Calculated properties

According to MS0, GaIn₃PSb₃ in R3m has a density of states within about 0.2 eV of the Fermi level of 0.032 states/eV per atom. At the r2SCAN level, Cu₃Ge in I4/mmm shows a density of states within about 0.2 eV of the Fermi level of 0.248 states/eV per atom, a mean Fermi velocity of 8.898 10⁵ m/s, a Drude plasma energy (mean over directions) of 7.261 eV, a Drude plasma energy (in the basal plane) of 7.585 eV, a Drude plasma energy (along c) of 6.565 eV and a resistivity times mean free path, ρλ (mean over directions) of 9.118 10⁻¹⁶ Ω m². At the TASK level, AuInSc₂ in P4/mmm shows a density of states within about 0.2 eV of the Fermi level of 0.559 states/eV per atom. According to r²SCAN+SOC, HfMo₂P₄Ta in Pmm2 has a density of states within about 0.2 eV of the Fermi level of 0.338 states/eV per atom. At the r2SCAN level, Heusler AlNi₂Ti shows a density of states within about 0.2 eV of the Fermi level of 0.818 states/eV per atom and a mean Fermi velocity of 3.224 10⁵ m/s. According to r²SCAN+SOC, NbPdPtRh in I4̄m2 (constrained to the NbRhPtCu lattice) has a density of states within about 0.2 eV of the Fermi level of 0.605 states/eV per atom and a mean Fermi velocity of 3.821 10⁵ m/s. At the r2SCAN level, Hf2SiO in P63/mmc (+1.5% biaxial strain in the (0001) plane) (remark: doubtful) shows a density of states within about 0.2 eV of the Fermi level of 0.293 states/eV per atom. At the optB88-vdW level, HgMnPd in P4/nmm (remark: not the ground state) shows a density of states within about 0.2 eV of the Fermi level of 0.689 states/eV per atom, a spin polarisation near the Fermi level of 49.87 % and a largest spin moment on one atom of 2.790 μB. At the PBEsol level, VRh in Cmmm (+3% biaxial strain in the (100) plane) shows a density of states within about 0.2 eV of the Fermi level of 0.775 states/eV per atom, a mean Fermi velocity of 2.474 10⁵ m/s, an energy relative to the unstrained cell of 23.12 meV/atom and a mean in-plane stress, positive in tension of 9.312 GPa. According to vdW-DF3-opt1, AsAuLi₂ in P6₃/mmc has a density of states within about 0.2 eV of the Fermi level of 0.071 states/eV per atom. At the r²SCAN+SOC level, AgTi in Pmma shows a density of states within about 0.2 eV of the Fermi level of 0.755 states/eV per atom, a largest spin moment on one atom of 1.011 μB and a largest orbital moment on one atom, in size of 0.011 μB. At the PBEsol+SOC level, AgCaSi₂Zn in I4̄m2 (+1.5% (001) biaxial strain) shows a density of states within about 0.2 eV of the Fermi level of 0.219 states/eV per atom. At the r2SCAN level, NaAgBr6 in R-3 shows a density of states within about 0.2 eV of the Fermi level of 0.757 states/eV per atom. According to r²SCAN+SOC, K3NaN4Br2 in Cm (on the lattice of K3NaN4Cl2) has a density of states within about 0.2 eV of the Fermi level of 0.490 states/eV per atom. At the PBEsol level, NTi₂Zr in Cmmm shows a density of states within about 0.2 eV of the Fermi level of 0.446 states/eV per atom, a mean Fermi velocity of 3.619 10⁵ m/s, a shear modulus (Hill average) of 91.49 GPa, a Young's modulus (Hill average) of 227.8 GPa, a Drude plasma energy (mean over directions) of 3.562 eV and a resistivity times mean free path, ρλ (mean over directions) of 17.57 10⁻¹⁶ Ω m². At the r2SCAN level, Zr4PdAg in P4/mmm shows a density of states within about 0.2 eV of the Fermi level of 0.494 states/eV per atom, a Drude plasma energy (mean over directions) of 3.796 eV, a Drude plasma energy (in the basal plane) of 4.073 eV, a Drude plasma energy (along c) of 3.168 eV, a resistivity times mean free path, ρλ (mean over directions) of 18.12 10⁻¹⁶ Ω m² and a resistivity times mean free path, ρλ (in the basal plane) of 15.24 10⁻¹⁶ Ω m². At the HSE06+D3(BJ) level, 1T-Se₂Ta (uniaxial [112̄0] strain of -0.8%) shows a density of states within about 0.2 eV of the Fermi level of 0.366 states/eV per atom, a mean Fermi velocity of 7.269 10⁵ m/s, an energy relative to the unstrained cell of 0.693 meV/atom and a uniaxial stress, positive in tension of -1.343 GPa. According to PBEsol, Cl₂MnO₂Sr₂ in I4/mmm (uniaxially strained by +1.6% along [001], zero transverse strain) has a density of states within about 0.2 eV of the Fermi level of 0.322 states/eV per atom, a spin polarisation near the Fermi level of -71.89 %, a largest spin moment on one atom of 3.481 μB, an energy relative to the unstrained cell of 0.938 meV/atom and a uniaxial stress, positive in tension of 1.020 GPa. According to HSE06, Cu₃InMg₄ in P4/mmm has a density of states within about 0.2 eV of the Fermi level of 0.272 states/eV per atom. At the PBEsol level, MoNb in Cmmm shows a density of states within about 0.2 eV of the Fermi level of 0.616 states/eV per atom, a mean Fermi velocity of 7.808 10⁵ m/s, a shear modulus (Hill average) of 82.95 GPa, a Young's modulus (Hill average) of 222.4 GPa, an energy relative to the CsCl type structure of 44.84 meV/atom and a Poisson's ratio (Hill average) of 0.341. At the LDA level, ZnNi2AuN in P4/mmm shows a density of states within about 0.2 eV of the Fermi level of 0.614 states/eV per atom. At the HSE06 level, Al₃Nb₂Pt in Cmmm shows a density of states within about 0.2 eV of the Fermi level of 0.217 states/eV per atom, a shear modulus (Hill average) of 84.27 GPa, a Young's modulus (Hill average) of 216.8 GPa, a Poisson's ratio (Hill average) of 0.286, a longitudinal speed of sound in a polycrystal of 5.902 km/s and a transverse speed of sound in a polycrystal of 3.229 km/s. According to PBEsol+D4, CuO₂Sr in P4/mmm (constrained to the CaCuO₂ lattice) has a density of states within about 0.2 eV of the Fermi level of 0.173 states/eV per atom, a mean Fermi velocity of 6.789 10⁵ m/s and a largest spin moment on one atom of 0.000 μB. At the SCAN level, ZrNi2Sn in P63/mmc shows a density of states within about 0.2 eV of the Fermi level of 0.639 states/eV per atom. At the r²SCAN+D3(BJ) level, ZrV2C2 in Immm (on the lattice of ZrTa2C2) shows a density of states within about 0.2 eV of the Fermi level of 0.445 states/eV per atom. At the LDA+SOC level, AgMo₃ in Pm3̄n shows a density of states within about 0.2 eV of the Fermi level of 0.725 states/eV per atom. At the MVS level, TiAl3-type Pd3In in I4/mmm shows a density of states within about 0.2 eV of the Fermi level of 0.353 states/eV per atom and a mean Fermi velocity of 7.459 10⁵ m/s. According to rMS-RPBEl, PtRh in Pmmn has a density of states within about 0.2 eV of the Fermi level of 1.562 states/eV per atom and a mean Fermi velocity of 3.511 10⁵ m/s. According to WC, W3Fe5 in P4/mmm (at 1.5 GPa) has a density of states within about 0.2 eV of the Fermi level of 0.785 states/eV per atom, a spin polarisation near the Fermi level of 6.66 % and a largest spin moment on one atom of 2.011 μB. According to HSEsol, CuGeTi₂ in P4/mmm (+0.5% (001) biaxial strain) has a density of states within about 0.2 eV of the Fermi level of 0.680 states/eV per atom, a mean Fermi velocity of 3.397 10⁵ m/s, an energy relative to the unstrained cell of 0.431 meV/atom and a mean in-plane stress, positive in tension of 0.882 GPa. According to PBEsol, Y3AlN in Pm-3m (-0.8% biaxial strain in the (111) plane) has a density of states within about 0.2 eV of the Fermi level of 0.376 states/eV per atom, a Drude plasma energy (mean over directions) of 3.250 eV, a Drude plasma energy (in the basal plane) of 3.255 eV, a Drude plasma energy (along c) of 3.241 eV, a resistivity times mean free path, ρλ (mean over directions) of 22.03 10⁻¹⁶ Ω m² and a resistivity times mean free path, ρλ (in the basal plane) of 22.02 10⁻¹⁶ Ω m². According to mBEEF, Hf2WGa3 in R-3m has a density of states within about 0.2 eV of the Fermi level of 0.513 states/eV per atom.